Simulation summary

We ran optB86b-vdW on CuYAs2 (P4/nmm) and found that its magnetization M is 0.00 μB/atom.
We ran r2SCAN meta-GGA on Zn3Mg2Sr (P6/mmm) and found that its bulk modulus B is 45 GPa.
We ran DFT (PBEsol) on the (10-14) surface plane of Ca2Na5 (R-3m) and found that its surface energy is 0.32 J/m².
When rock salt scandium monoarsenide (Fm-3m) (start: PBEsol) is calculated with G₀W₀@PBEsol, the inelastic lifetime τ of 2 eV electrons from PBEsol-based G0W0 is 17.2 fs, the electron IMFP at 2 eV from PBEsol-based G0W0 is 8.3 nm, the quasihole lifetime at 2 eV from one-shot GW on top of PBEsol is 13.2 fs, the inelastic mean free path λh for holes at 2 eV from one-shot GW with a PBEsol starting point is 5.5 nm and the electron IMFP at 5 eV from PBEsol-based G0W0 is 1.6 nm.
When HfAsTe (Immm) is calculated with r²SCAN+rVV10, the mean free path above which phonons carry half of the heat at 300 K (Boltzmann transport, r²SCAN) is 41.6 nm and the four-phonon scattering rate of heat-carrying phonons normalized to their total rate at 300 K (Boltzmann equation, r2SCAN functional) is 6.3 %.
When Sr2PbO4 (strontium orthoplumbate) (Pbam) is calculated with a photodiode's simulation (drift-diffusion, with HSE06's gap and AMSET on r²SCAN's bands), the photodiode f_3dB is 8.01 GHz, the efficiency-bandwidth product is 8.01 GHz, the saturation photocurrent per unit area is 829.3 A/cm² and the quantum efficiency under 266 nm illumination is 100 %.
We ran r2SCAN meta-GGA on SiNCl (Pca2_1) and found that its volume is 18.1 Å^3/atom.
We ran Eliashberg theory (on r²SCAN's linear response, with PBEsol's spin-orbit correction) on In9Hg2Sr3 (Immm) and found that its product λ⟨ω²⟩ of EPC constant and mean square phonon frequency in r2SCAN, with any SOC correction is 39 meV² and its logarithmic average phonon frequency ω_log in r2SCAN, including any spin-orbit correction is 5.9 meV.